At the r2SCAN level, a Ga atom (bonded to 5 O; 3.93 Å from the defect) at interstitial H (charge -1; as a hydroxyl; nearest metals In at 2.5 Å, Ga at 2.6 Å, Ga at 2.7 Å, In at 2.8 Å and Ga at 2.9 Å) in amorphous InGaZnO4 (remark: such values missed their lab check; a learned potential made the glass; metals trap two of the electrons, and in HSE06 such forms are almost never as stable as charge +1) shows a quadrupole coupling C_Q of ⁷¹Ga of -23.3 MHz and a field-gradient asymmetry η of 0.88.